compound  symmetry  functional  Re εr at 633 nm wavelength  imaginary permittivity ε″ at 633 nm
BaSrMgZn  No. 216  DFT (r2SCAN)  -5.6  12
Ni2Ge  No. 59  DFT (r2SCAN)  -6.1  21
SrMgPt2Ga4  Amm2  DFT (r2SCAN)  -8.0  19
CaCu5Al7  Imm2  DFT (r2SCAN)  -2.7  32
Ba2Pd5Au12  R-3m  DFT (r2SCAN)  -1.2  17
SrMg2AuGe  No. 107  DFT (r2SCAN)  7.7  20
YbPdGe2  No. 71  DFT (r2SCAN)  -2.5  18
Cu3CrS4  No. 215  DFT (r2SCAN)  9.0  4.4
Y6SnTe3S2  No. 12  r2SCAN+rVV10  2.8  8.2
BaNiIn3  No. 107  DFT (r2SCAN)  -2.9  15
BaCu6Al12  R-3m  DFT (r2SCAN)  -11  34
Sc4RhPd3  P4/mmm  DFT (r2SCAN)  -4.3  7.4
NiRhPt2  No. 65  DFT (r2SCAN)  -23  25
ordered Ta1.5Nb1.5Pd  No. 12  DFT (r2SCAN)  -8.4  29
Y2CuGa5  No. 107  DFT (r2SCAN)  -7.7  35
Zr2MnPt  No. 123  DFT (r2SCAN)  -7.8  17